First-principles data

Calculations on a sheet of InGaSe2 in P-3m1 (2 layers) with HSE03 yield a computed smallest direct gap of 1.822 eV.
Calculations on the (010) surface plane of Nb<sub>3</sub>V<sub>2</sub>N<sub>5</sub> in Amm2 (film thickness 14.3 Å) with DFT-PBEsol yield a DOS within ~0.2 eV of E<sub>F</sub> of 0.376 states/eV per atom.